Computed values

r2SCAN predicts that CdTe (F-43m) with Cu replacing 3.12% of the Cd atoms (4.5×10²⁰ cm⁻³) (periodic dopant array, charge state q = 0, cell fixed to the undoped r2SCAN+rVV10 lattice, no SOC) (remark: the same calculation in HSE06 missed its lab check) has a calculated doping-induced change in the separation of the host-like conduction and valence band edges of -0.102 eV. TASK on r2SCAN geometries predicts that orthorhombic Pmc2₁ MgZnO2 with Ga at 1.3×10²¹ cm⁻³ on 6.25% of Mg sites (ordered alloy, neutral dopants in a periodic supercell, undoped r2SCAN lattice parameters, without SOC) (remark: the same calculation in HSE06 missed its lab check) has a calculated doping-induced change in the separation of the host-like conduction and valence band edges of -0.218 eV. HSE06 on r2SCAN geometries gives 3C-SiC (F-43m) at a substitutional Se doping level of 7.6×10²⁰/cm³ (1.56% of C sites) (periodic dopants in the neutral charge state, lattice vectors of the r2SCAN-relaxed undoped host, spin-orbit effects omitted) (remark: this method missed its lab check) a calculated doping-induced change in the separation of the host-like conduction and valence band edges of -0.123 eV. LAK on r2SCAN geometries gives InAlP2 (P-4m2) doped with cadmium to 6.8×10²⁰ cm⁻³ (6.25% of the aluminum sites) (ordered alloy, neutral dopants in a periodic supercell, undoped r2SCAN lattice parameters, without SOC) (remark: the same calculation in HSE06 missed its lab check) a calculated doping-induced change in the separation of the host-like conduction and valence band edges of -0.019 eV. TASK on r2SCAN geometries predicts that AlP (F-43m) with Cd on 6.25% of the Al sites (1.5×10²¹ cm⁻³) (periodic array of neutral dopants, at the undoped r2SCAN lattice, no spin-orbit coupling) (remark: the same calculation in HSE06 missed its lab check) has a calculated doping-induced change in the separation of the host-like conduction and valence band edges of -0.119 eV. LAK on r2SCAN geometries gives InP (F-43m) with Ga replacing 1.56% of the In atoms (3.1×10²⁰ cm⁻³) (periodic dopant array, charge state q = 0, cell fixed to the undoped r2SCAN+rVV10 lattice, no SOC) (remark: the same calculation in HSE06 missed its lab check) a calculated doping-induced change in the separation of the host-like conduction and valence band edges of -0.016 eV. r2SCAN predicts that BAs (F-43m) with Cd on 3.12% of the B sites (1.1×10²¹ cm⁻³) (periodic array of neutral dopants, at the undoped r2SCAN lattice, no spin-orbit coupling) (remark: the same calculation in HSE06 missed its lab check) has a calculated doping-induced change in the separation of the host-like conduction and valence band edges of -0.298 eV. r2SCAN predicts that GaP (F-43m) with O on 6.25% of the P sites (1.5×10²¹ cm⁻³) (periodic array of neutral dopants, at the undoped r2SCAN lattice, no spin-orbit coupling) (remark: not checked against measurements) has a calculated doping-induced change in the separation of the host-like conduction and valence band edges of 0.248 eV. r2SCAN predicts that diamond (Fd-3m) with Sn on 3.12% of the C sites (5.5×10²¹ cm⁻³) (periodic array of neutral dopants, at the undoped r2SCAN lattice, no spin-orbit coupling) (remark: the same calculation in HSE06 missed its lab check; other states lie between the host-like edges) has a calculated doping-induced change in the separation of the host-like conduction and valence band edges of -0.771 eV. TASK on r2SCAN geometries predicts that InP (F-43m) with Ca replacing 1.56% of the In atoms (3.1×10²⁰ cm⁻³) (periodic dopant array, charge state q = 0, cell fixed to the undoped r2SCAN+rVV10 lattice, no SOC) (remark: the same calculation in HSE06 missed its lab check) has a calculated doping-induced change in the separation of the host-like conduction and valence band edges of 0.016 eV. TASK on r2SCAN+rVV10 geometries predicts that 2H-WSe2:Ru (P63/mmc, [Ru] = 6.7×10²⁰ cm⁻³, 4.17% of W sites) (bulk vdW solid, neutral dopant array, undoped-host lattice parameters from r2SCAN+rVV10, site point group mm2, SOC off) (remark: not checked against measurements; another form is close in energy, and other methods may prefer it; other states lie between the host-like edges) has a calculated doping-induced change in the separation of the host-like conduction and valence band edges of 0.111 eV. r2SCAN gives GaAlAs2 (space group P-4m2) with 6.25% of the As atoms replaced by S (1.4×10²¹ cm⁻³) (ordered alloy, neutral dopants in a periodic supercell, undoped r2SCAN lattice parameters, without SOC) (remark: the same calculation in HSE06 missed its lab check) a calculated doping-induced change in the separation of the host-like conduction and valence band edges of -0.010 eV.